Compound, Functional, Remark, Result
NbGe₂ on an AlAs (001) substrate, DFT (r2SCAN), -, interface energy 1.25 J/m^2
P42/nmc HfO2(001) on Fm-3m SrSe(100), r2SCAN+rVV10, -, work of separation 0.72 J/m^2; shortest interatomic distance across the interface 2.48 Å; interface dipole potential step ΔV 1.10 eV
crystalline Ti₃MoN₄/a-Al₂O₃, DFT (r2SCAN), a learned potential made the glass, Φm of the separated electrode 3.023 eV; work of separation with slabs frozen at the interface geometry 1.310 J/m^2
MgS/Zn0.8125Mg0.1875S0.1875Se0.8125 on GaAs(001), HSE06 with spin–orbit coupling, -, conduction band offset (Zn₀.₈₁₂₅Mg₀.₁₈₇₅S₀.₁₈₇₅Se₀.₈₁₂₅ relative to MgS) -0.489 eV; valence band offset (MgS relative to Zn₀.₈₁₂₅Mg₀.₁₈₇₅S₀.₁₈₇₅Se₀.₈₁₂₅) -1.432 eV; theoretical band gap of MgS 4.534 eV; theoretical band gap of Zn₀.₈₁₂₅Mg₀.₁₈₇₅S₀.₁₈₇₅Se₀.₈₁₂₅ 2.613 eV